Calculated properties

With DFT (r2SCAN), we obtain for SrAgAu2Zn (space group I-4m2, no. 119) a Vzz(Sr) of 3.96 ×10²¹ V/m², a Sr-site field-gradient asymmetry parameter of 0.00, a Sr quadrupolar coupling constant CQ (absolute value) of 29.2 MHz, a frequency of the uppermost Sr NQR line of 4.87 MHz, a Vzz(Ag) of 0.44 ×10²¹ V/m² and an Ag-site field-gradient asymmetry parameter of 0.00. With DFT (r2SCAN), we obtain for La2Ni4Ga3Ge (space group P-4m2) a Vzz(La) of 2.16 ×10²¹ V/m², a La-site field-gradient asymmetry parameter of 0.31, a La quadrupolar coupling constant CQ (absolute value) of 10.8 MHz, a frequency of the uppermost La NQR line of 2.28 MHz, a Vzz(Ge) of -7.00 ×10²¹ V/m² and a Ge-site field-gradient asymmetry parameter of 0.00.